Simulation summary

Task: estimate the DFT-r2SCAN result for a pair of substitutional aluminum (replacing molybdenum) and interstitial oxygen atoms in molybdenum (Im-3m, No. 229) (108-site supercell) (remark: not checked against measurements; the interaction reaches far, so further shells and periodic images may matter).
Answer: binding energy (of the most stable configuration found, positive if they attract) 1.092 eV

Task: estimate the ωB97M-V/SMD//B3LYP-D4 result for the second transition state in the aqueous cleavage of the Si-O bond of Si(OSiH3)(OH)2-OSiH3 (a cluster model of SiO2) by two HF (3 further explicit waters, etchant at 1 mol/L, its parts already together, associative path; at this point: H transfer).
Answer: Si-O Wiberg bond order (bond to the leaving group) 0.44, intrinsic atomic orbital charge on the central Si 1.92 e and intrinsic atomic orbital charge on the leaving O -0.89 e

Q: What does DFT-r2SCAN give for a Ga atom (bonded to 4 O; 3.35 Å from the defect) at interstitial H (charge -1; as a hydroxyl; nearest metals Ga at 2.7 Å, Zn at 2.7 Å, In at 2.9 Å, In at 2.9 Å and In at 3.1 Å) in amorphous In-Ga-Zn-O (In:Ga:Zn = 2:2:1) (remark: not checked against measurements; a learned potential made the glass; metals trap two of the electrons, and in HSE06 such forms are almost never as stable as charge +1; without the cell's charged background, about 0.2 eV higher per unit of positive charge; with the core hole its sign may differ)?
A: The initial-state Ga 1s binding-energy shift (relative to its element's mean in the defect-free film) is -0.19 eV and the initial-state Ga 1s binding-energy shift (relative to the same atom without the defect) is -0.01 eV.

Task: estimate the HISS result for Rh<sub>Si</sub> in beta-silicon nitride (P6<sub>3</sub>/m, No. 176) (net spin 3 μB at charge -2 and 2 μB at charge -3, in a metastable form at charge -3) (remark: one charge is never the lowest (negative U)).
Answer: mass-weighted displacement ΔQ between the charge states (-2/-3) 2.65 amu^½ Å and largest displacement of an atom between the charge states (-2/-3) 0.23 Å

Q: What does r2SCAN+rVV10//rev-vdW-DF2 give for the elementary step Rh(CH<sub>2</sub>CHCHCH<sub>2</sub>)* + * → Rh* + CH<sub>2</sub>CHCHCH<sub>2</sub>* on Rh(211) (remark: the same calculation in rev-vdW-DF2 missed its lab check; the saddle is mainly another motion than the bond's breaking; the slab's lower magnetic state isn't used)?
A: The activation barrier from the adsorbed reactant is 0.29 eV.

Q: What does HSE06 on r2SCAN+rVV10 geometries give for tetragonal (P42/nmc) HfO2 with Er on 6.25% of the cation sites and compensating vacancies on 1.56% of the O sites (clamped to the polar phase's (111) plane at -2% biaxial strain, in its own lowest orientation, one quasi-random Hf30Er2O63 cell) (remark: not checked against measurements; the tetragonal cell is distorted, and is tetragonal only on average; 4f levels left out)?
A: The calculated band gap (counting any defect levels) is 5.99 eV.

Task: estimate the r2SCAN+rVV10 result for the removal of one surface atom as H2O(g) on 3.8 HF/nm² adsorbed on hydroxylated monoclinic HfO<sub>2</sub>(001) with an initial bridging-OH coverage of 7.6 nm⁻² (1.05 nm² cell) (remark: not checked against measurements; an upper bound).
Answer: removal energy (at the easiest site found, with any ligands taken from the surface) 1.49 eV

Q: What does r2SCAN+rVV10 give for atomic Cl adsorbed on bare anatase TiO2(001) (coverage 0.78 per nm²) (remark: the real surface's reconstruction is left out; a bond of the surface opens)?
A: The deformation energy of the surface is 2.98 eV, the interaction energy of the deformed adsorbate and surface is -4.75 eV, the nonlocal dispersion term of the adsorption energy is -0.01 eV, the zero-point energy change on adsorption is 0.03 eV and the highest harmonic wavenumber of the adsorbate is 354 cm-1.

Q: What does r2SCAN-D4//ωB97X-D3(BJ) give for the gas-phase dissociative electron attachment e⁻ + MoO2H → Mo(O)H⁻ + O (remark: not checked against measurements; a ground state's spin is unsure)?
A: The thermochemical threshold energy at 0 K is 5.39 eV.

Q: What does DFT-r2SCAN give for a free-standing [111] NW (diameter 0.57 nm) of rhodium aluminide (Pm-3m, No. 221) (10 atoms per repeat, as Al5Rh5)?
A: The share of the bulk's bonds lost in the ideal cut (bonds of up to 3.09 Å) is 46 % and the share of undercoordinated atoms in the ideal cut is 100 %.

Task: estimate the scalar-relativistic r2SCAN result for the He–In pair (neutral atoms, isolated) (lowest electronic state found, classical scattering by the repulsive part of the potential, In striking He at rest, by laboratory energy) (remark: not checked against measurements).
Answer: nuclear stopping cross section (at 2969 eV) 337 eV Å², nuclear stopping cross section (at 8906 eV) 495 eV Å², nuclear stopping cross section (at 29686 eV) 680 eV Å² and nuclear stopping cross section (at 89058 eV) 751 eV Å²

Task: estimate the r2SCAN+rVV10 result for ZrO<sub>2</sub> (Pca2₁) ((101) film at +2% biaxial strain, single domain, axis 1 the long one and 3 along the polarization as counted from fluorite) (remark: not checked against measurements).
Answer: piezoelectric constant d33,f of a clamped film (along its normal) -2.87 pm/V

Q: What does DFT-PBEsol give for V<sub>Hf</sub> in dihafnium silicide (I4/mcm, No. 140) (remark: the same calculation in r2SCAN missed its lab check on diffusion in compounds)?
A: The effective formation energy (stoichiometric crystal at 300 °C) is 4.01 eV.

Task: estimate the r2SCAN on r2SCAN+rVV10 geometries result for a C atom (in C6H19AlN3; bonded to 3 H and N; C-N 1.45 Å; one of 4 alike) of reacted Al(NMe2)3 (turned into C6H19AlN3 (with H from the slab, on Si)) on H-covered Si(100)-p(2×1) with all dimers doubly occupied (one H per dimer Si) (coverage 0.85 per nm²) (remark: other products may be lower).
Answer: Bader charge of C (ground state) 0.42 e, Bader charge of C (with the core hole, counting its charge) -0.74 e, adsorbate's gain of Bader electrons with the core hole (which overstates the charge transfer) 0.12 and range of the initial-state C 1s shifts over the like atoms (highest less lowest) 0.24 eV

Task: estimate the PBEsol on rescaled r2SCAN geometries result for the V_Au–O complex in purple plague (Fm-3m, No. 225) (O next to 3 Al, including the vacancy's formation, O taken from O2 gas, removed Au referred to the pure element) (remark: not checked against measurements).
Answer: solution energy (without zero-point energy) -0.73 eV and solution energy (with zero-point energy from r2SCAN) -0.70 eV

Task: estimate the r2SCAN+rVV10 result for polar orthorhombic ZrO<sub>2</sub> (space group 29) with cation-site Bi at 18.8% and compensating O vacancies on 4.69% of the O sublattice (stress-free, one quasi-random Zr26Bi6O61 cell) (remark: not checked against measurements; a more distorted form of the stress-free polar phase is lower; uncertain, as one strain is very soft).
Answer: Hill bulk modulus 154 GPa and Hill shear modulus 67 GPa